{"compound": "AlAs", "system": "O-O pair (O_As–O_As), charge +2, C2v symmetry, local vibrational mode: the 2nd highest of 10 found about its light atoms, shared by the defect's O and O", "method": "r²SCAN", "remark": "further local modes may be missing", "¹⁶O → ¹⁸O isotope shift of the harmonic frequency (both defect O atoms substituted) [1/cm]": -17.1}
{"compound": "Si0.5Ge0.5(100)-(2×1):Cl (one Cl per dimer atom)", "system": "etch step (*Si)SiCl3 + *Ge-Cl → *Si-*Ge + SiCl4(g), where the two that stay were already bonded before the step (SiCl4 leaving, with a neighbour's Cl; once the site has reacted with 2 Cl2), Si center with initial d(Si–Cl) = 2.05, 2.05, 2.06 Å and d(Si–Si) = 2.46 Å, breaking the 2.46 Å bond, cell area 1.22 nm²", "method": "HSE06-D3(BJ)//r2SCAN+rVV10 with a ωB97M-V cluster correction", "remark": "not checked against measurements; includes the strain of a crowded layer; may include the relief of strain in an etched pit; one random arrangement of the alloy", "ΔEr with products still adsorbed [eV]": -0.70}
{"compound": "adsorbate-free GaN(10-10)", "system": "ordered monolayer of the phosphonic acid C6H6F9O3P (R-PO(OH)2 → RPO3H* + H*, R = 1H,1H,2H,2H-perfluorohexyl, H* on a surface anion), 2.43 molecules per square nanometre, with 2 in the computational cell", "method": "r2SCAN+rVV10 on rev-vdW-DF2 geometries", "remark": "not checked against measurements; protons moved, so the layer isn't quite the equation's product", "reaction energy per molecule relative to the uncoated surface and gas-phase molecules (negative = favorable) [eV]": -5.97}
{"compound": "HfO4Si", "space_group": "I4_1/amd", "system": "Co substitutional on Hf, charge -3, spin 1, about C2v symmetry, nucleus: Si with 4 O at 1.60 to 1.64 Å, 3.48 Å from the atom with the most spin, mean of 2 alike", "method": "r2SCAN on HSE06 geometries", "remark": "the isotropic part lacks core polarization", "A_iso(²⁹Si) [MHz]": -1.83, "b(²⁹Si) (A∥ = a + 2b) [MHz]": -0.41}